Simulation summary

Calculations on the complex formed by carbon substituting for phosphorus and cadmium substituting for indium in zincblende InP (charge -1, spin 1/2, about C3v symmetry, nucleus: P with 4 In at 2.55 to 2.61 Å, 3.93 Å from the atom with the most spin, mean of 3 alike) with HSE06 (remark: the isotropic part lacks core polarization) yield a ³¹P isotropic hyperfine interaction a$_{iso}$ of 42.4 MHz and a dipolar ³¹P hyperfine coupling T (A∥ = A$_{iso}$ + 2T) of 14.9 MHz.

With DD-PBE0 on HSE06 geometries, we obtain for the complex formed by magnesium substituting for gallium and oxygen substituting for phosphorus in zincblende GaP (space group F$\bar{4}$3m) (charge -1, spin 1/2, about Cs symmetry, nucleus: P with 4 Ga at 2.35 to 2.37 Å, 2.36 Å from the atom with the most spin, mean of 2 alike) (remark: the isotropic part lacks core polarization) a ³¹P isotropic hyperfine interaction a$_{iso}$ of 111 MHz and a dipolar ³¹P hyperfine coupling T (A∥ = A$_{iso}$ + 2T) of 16.7 MHz.